Computed values

When the reaction MoH2Cp2* → MoH2(cyclo[CCHCHCHCH])(Cp)* + H* on Mo(110) precovered with 4.6 H per nm² (supercell area of 1.75 nm²) is calculated with harmonic transition-state theory on rev-vdW-DF2 (remark: this method missed its lab check on clean surfaces' barriers; may be too fast, as any rise to the separated fragments isn't counted), the log10(kf/s⁻¹) at 200 °C is 5.0, the log10(kf/s⁻¹) at 300 °C is 6.5, the log10(kf/s⁻¹) at 400 °C is 7.5 and the log10(sr) at 300 °C, with sr the reactive sticking coefficient without blocking by the layer is 0.0.

When the reaction H2* → 2 H* on Si-terminated tetragonal MoSi2(112) precovered with 14.5 O per nm² (supercell area of 1.24 nm²) is calculated with harmonic transition-state theory on r2SCAN+rVV10//rev-vdW-DF2 (remark: the same calculation in rev-vdW-DF2 missed its lab check on clean surfaces' barriers; the surface itself rearranges; the layer has a lower arrangement that the search missed; may include a further rebuilding of the surface), the log10(kf/s⁻¹) at 200 °C is -0.9, the log10(kf/s⁻¹) at 300 °C is 1.1, the log10(kf/s⁻¹) at 400 °C is 2.5 and the common logarithm of the rate constant of the back reaction in s⁻¹ per site, at 300 °C and unit coverages is -4.9.

We ran harmonic transition-state theory on RPBE//rev-vdW-DF2 on the elementary step CH3C(C)C(CC)CHCHCC* + * → CH3C(C)C(C)CHCHCC* + C* on Ru(0001) and found that its log10(kf/s⁻¹) at 200 °C is 7.4, its log10(kf/s⁻¹) at 300 °C is 8.5, its log10(kf/s⁻¹) at 400 °C is 9.2 and its common logarithm of the rate constant of the back reaction in s⁻¹ per site, at 300 °C and unit coverages is 1.5.

We ran harmonic transition-state theory on r2SCAN+rVV10//rev-vdW-DF2 on the elementary step cyclo[C(CH2CH3)(SiH3)CHCHCHCH]* → C5H4Et* + SiH3* on δ-Ni2Si(100) (Ni termination, cell axes b < a < c) (remark: the same calculation in rev-vdW-DF2 missed its lab check on barriers; it probably has a faster way to split) and found that its log10(kf/s⁻¹) at 200 °C is 1.6, its log10(kf/s⁻¹) at 300 °C is 3.9, its log10(kf/s⁻¹) at 400 °C is 5.4, its common logarithm of the rate constant of the back reaction in s⁻¹ per site, at 300 °C and unit coverages is -3.9 and its common logarithm of the reaction probability per molecule striking the surface from the gas at 300 °C is 0.0.

When the dissociation of adsorbed CH3O into adsorbed HCHO and H on the Ni/Si-terminated NiSi(111) surface is calculated with harmonic transition-state theory on RPBE//rev-vdW-DF2, the log10(kf/s⁻¹) at 200 °C is -4.3, the log10(kf/s⁻¹) at 300 °C is -1.4, the log10(kf/s⁻¹) at 400 °C is 0.6 and the common logarithm of the rate constant of the back reaction in s⁻¹ per site, at 300 °C and unit coverages is -1.1.

When the reaction Ir(EtCp)(cod)* + O* → Ir(cyclo[C(CHCH3)CHCHCHCH])(cod)* + OH* on Ir(111) (cod: 1,5-cyclooctadiene) is calculated with harmonic transition-state theory on rev-vdW-DF2 (remark: this method missed its lab check on barriers), the log10 of the site-normalized forward rate constant in s⁻¹ at unit coverages, 200 °C is 1.5, the log10 of the site-normalized forward rate constant in s⁻¹ at unit coverages, 300 °C is 3.6, the log10 of the site-normalized forward rate constant in s⁻¹ at unit coverages, 400 °C is 5.1 and the common logarithm of the rate constant of the back reaction in s⁻¹ per site, at 300 °C and unit coverages is -18.4.

When Nb(CO)* → Nb* + CO* on the Si-terminated (10-12) surface of NbSi2 is calculated with harmonic transition-state theory on RPBE//rev-vdW-DF2 (remark: the surface itself rearranges), the log10(kf/s⁻¹) at 200 °C is 8.2, the log10(kf/s⁻¹) at 300 °C is 9.1, the log10(kf/s⁻¹) at 400 °C is 9.8 and the common logarithm of the rate constant of the back reaction in s⁻¹ per site, at 300 °C and unit coverages is 10.2.

When the dissociation of adsorbed AlH2I into adsorbed AlHI and H on the Al/Ni-terminated NiAl(110) surface is calculated with harmonic transition-state theory on r2SCAN+rVV10//rev-vdW-DF2 (remark: the same calculation in rev-vdW-DF2 missed its lab check on barriers), the log10(kf/s⁻¹) at 200 °C is 13.0, the log10(kf/s⁻¹) at 300 °C is 13.1, the log10(kf/s⁻¹) at 400 °C is 13.1, the common logarithm of the rate constant of the back reaction in s⁻¹ per site, at 300 °C and unit coverages is 9.7 and the common logarithm of the reaction probability per molecule striking the surface from the gas at 300 °C is 0.0.

We ran harmonic transition-state theory on RPBE//rev-vdW-DF2 on the reaction N2H4* → 2 NH2* on Rh(111) and found that its log10(kf/s⁻¹) at 200 °C is 10.4, its log10(kf/s⁻¹) at 300 °C is 10.9, its log10(kf/s⁻¹) at 400 °C is 11.2, its common logarithm of the rate constant of the back reaction in s⁻¹ per site, at 300 °C and unit coverages is -0.5 and its common logarithm of the reaction probability per molecule striking the surface from the gas at 300 °C is -1.4.

We ran harmonic transition-state theory on optB88-vdW//rev-vdW-DF2 on the CCCC_ad → CCC_ad + Cad step on the Al-terminated γ-TiAl(110) slab (remark: the same calculation in rev-vdW-DF2 missed its lab check on barriers; the surface itself rearranges) and found that its log10(kf/s⁻¹) at 200 °C is 4.1, its log10(kf/s⁻¹) at 300 °C is 5.7, its log10(kf/s⁻¹) at 400 °C is 6.9 and its common logarithm of the rate constant of the back reaction in s⁻¹ per site, at 300 °C and unit coverages is -0.4.

When the reaction MoH2(Cp)* → MoH(Cp)* + H* on Mo/N-terminated β-Mo2N(001) is calculated with harmonic transition-state theory on optB88-vdW//rev-vdW-DF2 (remark: the same calculation in rev-vdW-DF2 missed its lab check on barriers), the log10(kf/s⁻¹) at 200 °C is 9.4, the log10(kf/s⁻¹) at 300 °C is 10.0, the log10(kf/s⁻¹) at 400 °C is 10.5 and the common logarithm of the rate constant of the back reaction in s⁻¹ per site, at 300 °C and unit coverages is 11.6.

When the reaction SiF* + H* → HF* + Si* on Si/Ti-terminated C54-TiSi2(131) (axes a < b < c) is calculated with harmonic transition-state theory on r2SCAN+rVV10//rev-vdW-DF2 (remark: the same calculation in rev-vdW-DF2 missed its lab check on barriers; only an estimate, as no saddle converged), the log10 of the site-normalized forward rate constant in s⁻¹ at unit coverages, 200 °C is 4.6, the log10 of the site-normalized forward rate constant in s⁻¹ at unit coverages, 300 °C is 6.0, the log10 of the site-normalized forward rate constant in s⁻¹ at unit coverages, 400 °C is 7.0 and the common logarithm of the rate constant of the back reaction in s⁻¹ per site, at 300 °C and unit coverages is 11.2.

When the dissociation of adsorbed CH4 into adsorbed CH3 and H on the Al/Co-terminated CoAl(110) surface is calculated with harmonic transition-state theory on rev-vdW-DF2 (remark: this method missed its lab check on barriers), the log10(kf/s⁻¹) at 200 °C is 5.6, the log10(kf/s⁻¹) at 300 °C is 6.4, the log10(kf/s⁻¹) at 400 °C is 7.0, the common logarithm of the rate constant of the back reaction in s⁻¹ per site, at 300 °C and unit coverages is 4.1 and the common logarithm of the reaction probability per molecule striking the surface from the gas at 300 °C is -5.2.

We ran harmonic transition-state theory on optB88-vdW//rev-vdW-DF2 on the reaction Al(C2H5)Cl2* → Al(C2H5)Cl* + Cl* on Al/Sc-terminated Al3Sc(111) (remark: the same calculation in rev-vdW-DF2 missed its lab check on barriers) and found that its log10(kf/s⁻¹) at 200 °C is 11.9, its log10(kf/s⁻¹) at 300 °C is 12.1, its log10(kf/s⁻¹) at 400 °C is 12.2, its common logarithm of the rate constant of the back reaction in s⁻¹ per site, at 300 °C and unit coverages is 10.5 and its common logarithm of the reaction probability per molecule striking the surface from the gas at 300 °C is 0.0.

We ran harmonic transition-state theory on r2SCAN+rVV10//rev-vdW-DF2 on C6* chain scission to CCCC* and C2* over Al-terminated RuAl(100) (chain-C6: a chain of bare carbon atoms) (remark: the same calculation in rev-vdW-DF2 missed its lab check on barriers) and found that its log10(kf/s⁻¹) at 200 °C is -0.6, its log10(kf/s⁻¹) at 300 °C is 1.6, its log10(kf/s⁻¹) at 400 °C is 3.2 and its common logarithm of the rate constant of the back reaction in s⁻¹ per site, at 300 °C and unit coverages is 3.2.

We ran harmonic transition-state theory on optB88-vdW//rev-vdW-DF2 on bond cleavage in CH3CH* yielding CH3C* + H* on ε-TaN(10-11) terminated by N atoms (remark: the same calculation in rev-vdW-DF2 missed its lab check on barriers) and found that its log10(kf/s⁻¹) at 200 °C is 10.0, its log10(kf/s⁻¹) at 300 °C is 10.6, its log10(kf/s⁻¹) at 400 °C is 11.0 and its common logarithm of the rate constant of the back reaction in s⁻¹ per site, at 300 °C and unit coverages is 3.2.